{"formula": "reaction Mo((CH3)3CN)2(N(CH3)2)2* → Mo((CH3)3CN)2(N(CH3)2)* + N(CH3)2* on Si-terminated tetragonal MoSi2(112) precovered with 4.8 Cl per nm²", "case": "slab cell with a surface area of 1.65 nm²", "xc": "r²SCAN+rVV10//rev-vdW-DF2", "remark": "the same calculation in rev-vdW-DF2 missed its lab check on clean surfaces' barriers; the surface itself rearranges; the layer rearranges into a higher form than its reference, and a lower one may exist; any barrier to entering the layer is left out", "ETS relative to the gas-phase reactant [eV]": -0.98}
{"formula": "clean niobium (110) surface", "case": "ordered monolayer of the thiol C6H6S (R-SH → RS* + ½ H2, R = phenyl)", "xc": "rev-vdW-DF2", "remark": "this kind of calculation missed its lab check; at one density or more, a ring has leant over, and binds through its carbons", "coverage Γ of lowest E per molecule (tested at 3.72, 4.34 and 5.21) [molecules/nm²]": 3.72}
{"formula": "the gas-phase protolysis Si(CH3)3(N(CH3)2) + CH3SH → Si(CH3)2(N(CH3)2)(SCH3) + CH4", "xc": "PBE0-D3(BJ)//ωB97X-D3(BJ)", "remark": "the same calculation in ωB97M-V missed its lab check on activation energies", "enthalpy of the singlet transition state relative to the separated reactants at 298 K [kJ mol⁻¹]": 182.9}
{"formula": "amorphous InGaZnO₄ with 6.9 OH/nm²", "case": "band of the Ti-Cl stretch of Cl bonded to Ti (mixed with the Ti-O stretch of OH bonded to Ga and Ti; the higher in wavenumber of 2 such; one mode per cell) at the reacting site after the step O-H* + TiCl4 → O-TiCl3* + HCl, 1.2 nm² per periodic cell", "xc": "PBEsol", "remark": "one small patch, and a learned potential made the glass; the product may have lower forms", "average bond length for the stretching mode [Å]": 2.221}